Compound	Symmetry	Case	Theory	Remark	Result
tetragonal Mg<sub>2</sub>PdSn<sub>2</sub>	I4<sub>1</sub>/amd, #141	(001) surface plane, 9.8-Å-thick slab	sX-LDA	doubtful: it includes the strain energy of another functional's geometry	surface energy 0.84 J/m²
laurionite-type BaHOCl	-	(010) surface plane, 4.8-Å-thick slab	PET-OMAD-S (machine-learned potential)	-	surface energy 0.19 J/m²
tetragonal Au<sub>5</sub>AgSb	P4/mmm, #123	neutral Au monovacancy (10-fold site), 28-atom supercell, referenced to the pure elements	HSE	doubtful: it includes the strain energy of another functional's geometry	defect formation energy 0.38 eV
YRh2Sn	P63/mmc	(10-10) surface, 3.8 Å film	AM05	doubtful: it includes the strain energy of another functional's geometry	surface energy 1.84 J/m²
hexagonal MgCuP	P6<sub>3</sub>mc, #186	(10-10) surface plane, 10.2-Å-thick slab	LDA	-	theoretical band gap 0.00 eV
tetragonal ScPd<sub>5</sub>Si	P4/mmm, #123	neutral Sc monovacancy, 28-atom supercell	r²SCAN	-	mean outward shift of the defect site's first shell of neighbours -0.025 Å; largest shift of a host atom 0.044 Å
rhombohedral Hf<sub>2</sub>VS<sub>6</sub>	R-3, #148	atomically thin sheet, 2 ML	rVV10	-	cleavage energy 0.42 J/m²
tetragonal Ba<sub>2</sub>Pt<sub>3</sub>ZnSi<sub>4</sub>	P-4m2, #115	-	r²SCAN	-	lattice constant a 4.409 Å; lattice constant c 10.16 Å
gupeiite (triiron silicide)	-	substitutional Pd impurity at the Fe site (next to 8 Fe), 16.7% Pd doping	LDA	-	density of states within about 0.4 eV of the Fermi level 1.027 states/eV per atom; spin polarisation near the Fermi level -19.35 %; net spin moment of the cell 9.717 μB; largest spin moment on one atom 1.921 μB
La6GeSe5	C2/m	(010) surface, 19.3 Å film	PET-OMAD-S (machine-learned potential)	-	surface energy 0.69 J/m²
monoclinic Co<sub>5</sub>Ni<sub>2</sub>	C2/m, #12	(001) surface plane, 10.8-Å-thick slab	HSE	doubtful: it includes the strain energy of another functional's geometry	surface energy 2.02 J/m²
ZnAlPS	-	(11-20) film, about 13 Å thick (on the ordered crystal's own axes), with As for the outermost P	r²SCAN	-	electron affinity 3.85 eV
tetragonal copper indium telluride (CuInTe<sub>2</sub>)	I-42d, #122	substitutional Sb impurity at the Cu site, 1-in-8 replacement	GGA-PBEsol	doubtful	net spin moment of the cell 0.368 μB; largest spin moment on one atom 0.038 μB
VTc	Pm-3m	-	HSE12s	-	theoretical band gap 0.00 eV
trigonal Pb<sub>4</sub>Sn<sub>2</sub>Se<sub>5</sub>Te	P3m1, #156	substitutional In impurity at the Pb site (site 1 of 4), 1-in-12 replacement	HSE	doubtful: it includes the strain energy of another functional's geometry	substitution energy 0.57 eV
cubic magnesium peroxide	-	substitutional Al impurity at the Mg site, 1-in-16 replacement	r²SCAN	-	net spin moment of the cell 1 μB; largest spin moment on one atom 0.071 μB